DFT results

| Compound | System | Method | Remark | Result |
|---|---|---|---|---|
| a-InGaO (In:Ga = 3:1) | In atom (bonded to 6 O; 3.27 Å from the defect) at interstitial H (charge -1; as H on metal; nearest metals In at 1.9 Å, In at 2.0 Å, Ga at 2.7 Å, In at 3.2 Å and In at 3.2 Å) | r²SCAN | such values missed their lab check, which had only other elements; a learned potential made the glass; usually not the lowest form at this charge; includes a lasting rearrangement of the glass; the sign means little, as η is near 1 | ¹¹⁵In quadrupolar coupling constant C_Q -281 MHz; EFG asymmetry parameter η 0.94 |
| a-InZnO (In:Zn = 2:1) | In atom (bonded to 4 O and 1 H; to 5 O without the defect; 1.93 Å from the defect) at an O vacancy holding one H (charge +1; as H on metal; the missing O was bonded to 1 In and 2 Zn; nearest metals Zn at 1.9 Å, In at 1.9 Å, Zn at 2.4 Å, In at 3.4 Å and In at 3.5 Å) | LAK on r2SCAN geometries | such values missed their lab check, which had only other elements; a learned potential made the glass | ¹¹⁵In quadrupolar coupling constant C_Q -275 MHz |
| a-InGaO (In:Ga = 2:1) | In atom (bonded to 6 O at 2.04 to 2.38 Å), sample 8, generated by quenching, no defect introduced | HSE06 on r2SCAN geometries | such values missed their lab check, which had only other elements; a learned potential made the glass; the sign means little, as η is near 1 | ¹¹⁵In quadrupolar coupling constant C_Q -237 MHz |
| amorphous mixed oxide of indium, gallium and zinc in the atomic proportions 2:1:3 | In atom (bonded to 5 O at 2.09 to 2.25 Å), sample 4, generated by quenching, no defect introduced | HSE06 on r2SCAN geometries | such values missed their lab check, which had only other elements; a learned potential made the glass; the sign means little, as η is near 1 | ¹¹⁵In quadrupolar coupling constant C_Q 169 MHz |